Computed values

CaAs3 (P-1), (01-1) surface
functional: r²SCAN+rVV10
surface energy γ: 0.76 J/m^2

Ba5Bi2O2 (C2/m), (20-1) surface
functional: r²SCAN+rVV10
surface energy γ: 0.49 J/m^2

Pb2PtO4 (Pbam), (010) surface
functional: r²SCAN+rVV10
surface energy γ: 0.68 J/m^2

ordered Mg0.5Hg0.5SnP2 (I-4), (110) surface
functional: r²SCAN
surface energy γ: 0.70 J/m^2

P (C2/m), (110) surface
functional: r²SCAN+D4
surface energy γ: 0.12 J/m^2

MoCoSi (Pnma), (112) surface
functional: r²SCAN
surface energy γ: 2.43 J/m^2

Hf2Fe3Si (P6_3/mmc), (11-21) surface
functional: r²SCAN+rVV10
surface energy γ: 2.93 J/m^2

ZrFe6Sn6 (P6/mmm), (10-11) surface
functional: r²SCAN
surface energy γ: 1.06 J/m^2

Al2TeSe2 (I4_1md), (110) surface
functional: r²SCAN
surface energy γ: 0.42 J/m^2

Y2SeS2 (Immm), (103) surface
functional: r²SCAN
surface energy γ: 0.58 J/m^2

half-Heusler ZrNiSn (F-43m), (110) surface, no spin
functional: r²SCAN
surface energy γ: 2.03 J/m^2

BaSnS2 (P21/c), (010) surface
functional: r²SCAN
surface energy γ: 0.25 J/m^2